Simulation summary

compound  symmetry  system  functional  formation energy from the elements [eV atom⁻¹]
tetragonal Co8Fe2WNb  P-4m2, no. 115  1/1 superlattice  PET-OMat-S (machine-learned potential)  0.01